{"compound": "TiTcBe4", "space_group": "#216", "method": "r2SCAN meta-GGA", "average QTAIM atomic volume of Ti [Å^3]": 9.4, "average QTAIM atomic volume of Tc [Å^3]": 23.8, "average QTAIM atomic volume of Be [Å^3]": 6.4}
{"compound": "BaSn", "space_group": "#141", "method": "r2SCAN meta-GGA", "average QTAIM atomic volume of Ba [Å^3]": 33.0, "average QTAIM atomic volume of Sn [Å^3]": 47.5}
{"compound": "Ca4AlN", "space_group": "#63", "method": "r2SCAN+rVV10", "average QTAIM atomic volume of Ca [Å^3]": 17.1, "average QTAIM atomic volume of Al [Å^3]": 66.2, "average QTAIM atomic volume of N [Å^3]": 21.0}
{"compound": "BaSeO4", "space_group": "#88", "method": "r2SCAN meta-GGA", "average QTAIM atomic volume of Ba [Å^3]": 24.0, "average QTAIM atomic volume of Se [Å^3]": 8.0, "average QTAIM atomic volume of O [Å^3]": 15.9}